Task: estimate the an optimally tuned hybrid (PBE-based, with a spin-orbit correction) result for Ag3AsSe4 [Pmn21].
Answer: computed excess of the least direct gap over the band gap, by the optimally tuned hybrid 0.00 eV

Q: What does r2SCAN give for Ca2GaGeN [P21/m]?
A: The shear modulus is 38 GPa and the Young's modulus is 94 GPa.

Task: estimate the r2SCAN+rVV10 result for alpha-tin(II) oxide.
Answer: shear modulus 30 GPa and Young's modulus 74 GPa

Q: What does r2SCAN give for the (101) surface of LiCaBi [Pnma]?
A: The surface energy is 0.70 J/m2.

Q: What does LDA give for TiCo5 [Cmmm] (compare: mixture)?
A: The volume in LDA is 10.51 Å³ per atom, the formation energy in LDA is -0.198 eV per atom and the largest moment on an atom in LDA is 1.19 μB.

Q: What does r2SCAN give for Ag2HgSiSeS3 [Pmn21]?
A: The density is 5.57 g/cm³, the energy above competing phases is 25 meV/atom and the cohesive energy is 3.18 eV/atom.

Q: What does r2SCAN give for the (111) surface of TbCr4Al8 [I4/mmm]?
A: The surface energy is 1.65 J/m2.

Q: What does r2SCAN give for La3NiGe2 [Pnma]?
A: The energy of formation is -0.81 eV/atom.

Q: What does r2SCAN give for Ti3MoB4 [Amm2]?
A: The net moment is 0.00 μB/atom.

Q: What does r2SCAN give for LuNiGa [Pnma]?
A: The volume is 16.8 Å³/atom.

Task: estimate the r2SCAN+rVV10 result for Sr2NiCu [P63/mmc].
Answer: density 4.20 g/cm³, energy above competing phases 24 meV/atom, cohesive energy 3.24 eV/atom and states at Fermi level 0.80 per eV per atom

Q: What does r2SCAN give for Mn2AlC [P63/mmc]?
A: The density is 5.47 g/cm³, the energy above competing phases is -12 meV/atom, the cohesive energy is 4.62 eV/atom and the states at Fermi level is 0.33 per eV per atom.

Q: What does r2SCAN give for kesterite Cu2ZnSiTe4?
A: The shear modulus is 28 GPa and the Young's modulus is 73 GPa.

Task: estimate the r2SCAN result for HfCoSi3 [Cmmm].
Answer: density 7.32 g/cm³, energy above competing phases 35 meV/atom, cohesive energy 5.57 eV/atom and states at Fermi level 0.26 per eV per atom

Q: What does r2SCAN give for the (100) surface of BiInS2 [P21/m]?
A: The surface energy is 0.27 J/m2.

Task: estimate the r2SCAN+rVV10 result for the (103) surface of In2TeS2 [I41md].
Answer: surface energy 0.61 J/m2